| crystal | space group | case | theory | result |
|---|---|---|---|---|
| Ta6NiPt3 | Amm2 | +0.75% (100) biaxial strain | PET-OMat-S (machine-learned potential) | volume per atom 17 A^3/atom |
| SrCaSSe | R3m | - | TM | volume per atom 26 A^3/atom |
| CdAl3N | Pm-3m | same cell size and shape as CdSc3N | MACE-MPA-0 (machine-learned potential) | lowest optical-branch frequency at the BZ center (negative for an imaginary mode) -270.1 cm^-1 |
| AgScMnCl6 | P312 | - | PBEsol+SOC | computed bandgap energy 1.8 eV |